Computed values

Crystal & Case & Method & Remark & Result \\
\hline
free-standing (112) slab of tetragonal (P42/nmc) Hf0.5Zr0.5O2 with 8 cation layers & indices based on a 3.6 × 3.6 × 5.2 Å unit cell, layered Hf/Zr ordering, 3 adsorbed HF per face, 37 Å² surface cell & LDA on r2SCAN+rVV10 geometries & not checked against measurements; it may have no barrier to the lower form; rough, as the bare film leaves this phase; only metastable & E_ads per HF on the clean slab (negative if exothermic) -2.089 eV \\
freestanding (111)-oriented film of R3-phase HfO2 (5 cation layers thick) & indexed on a 5.1 × 5.1 × 5.1 Å cell, with 4 H2O taken up on each face per 44 Å² cell, faces named by its polarization as cut & r2SCAN on r2SCAN+rVV10 geometries & the same calculation in r2SCAN+rVV10 missed its lab check; the film left that phase as it relaxed, and what it became depends on the search; rough, as the bare film leaves this phase & E_ads per H2O on the clean slab (negative if exothermic) -1.144 eV \\
freestanding (101)-oriented ZrO2 thin film 8 cation layers thick, cut from the ferroelectric orthorhombic Pca2_1 phase & polar axis: c, biaxial strain: -1.5%, adsorbates per 36 Å² cell: 1 OH⁻ (positive face) + 1 H⁺ (negative face) & LDA on r2SCAN+rVV10 geometries & not checked against measurements; rough, as the bare film leaves this phase & formation energy per pair of surface charges from the clean film and H2O (negative when energetically favoured) -3.037 eV \\